First-principles data

1. Rh6MgSi4 [P-6m2, No. 187]: r²SCAN heat of formation -0.85 eV/atom
2. HgLi2Rb3F8 [P-3m1, No. 164]: r²SCAN heat of formation -2.50 eV/atom